Computed values

Within LDA, Ta5Rh [Cmmm] (remark: doubtful: it includes the strain energy of another functional's geometry) is found to have a ΔHf of -0.18 eV atom⁻¹.
In₂Al₂NP₃ [P3m1, #156] was studied in PBEsol, where its ΔHf equals -0.20 eV atom⁻¹.
Within LDA, Cu₄UO₅ [I4/m, #87] (remark: doubtful: it includes the strain energy of another functional's geometry) is found to have a ΔHf of -1.48 eV atom⁻¹.
Cu₂YMnSe₄ [I-42m, #121] was studied in MS-PBEl (remark: doubtful: it includes the strain energy of another functional's geometry), where its ΔHf equals -0.68 eV atom⁻¹.
Co₃Ag₄Cu₅ [P3m1, #156] was studied in r2SCAN+rVV10 (remark: doubtful: it includes the strain energy of another functional's geometry), where its ΔHf equals 0.20 eV atom⁻¹.
Within RPA@r2SCAN, HfC₁₂ [Fm-3m, #225] is found to have a ΔHf of 2.35 eV atom⁻¹.
Within PBEsol, Mo₄Au [Fmmm, #69] is found to have a ΔHf of 0.11 eV atom⁻¹.
MgZn3Se2Te2 [Pmm2] was studied in optB88-vdW, where its ΔHf equals -0.65 eV atom⁻¹.
Within PBEsol, MoIr₃Pt₄ [I4/mmm, #139] is found to have a ΔHf of -0.06 eV atom⁻¹.
WCrMn [Imma] was studied in PET-OMat-S (machine-learned potential), where its ΔHf equals -0.04 eV atom⁻¹.
Within LDA, Rh₈Al₅Ga₃ [P1, #1] (ordering with P1 symmetry, 58% of pairs unlike) (remark: doubtful: it includes the strain energy of another functional's geometry) is found to have a ΔHf of -0.83 eV atom⁻¹.
Within PBEsol, Cu2In2Te3S [C2] is found to have a ΔHf of -0.28 eV atom⁻¹.
Gd₂S₂Te [P-3m1, #164] was studied in PBEsol, where its ΔHf equals -1.92 eV atom⁻¹.
Within HSE06, Ni₅Co₂Ag₄ [Cm, #8] (remark: doubtful: it includes the strain energy of another functional's geometry) is found to have a ΔHf of 0.15 eV atom⁻¹.
Zr₂Co₂Li [Immm, #71] was studied in RPA@r2SCAN, where its ΔHf equals -0.08 eV atom⁻¹.
W5TaNi2 [P-4m2] was studied in PBEsol, where its ΔHf equals 0.10 eV atom⁻¹.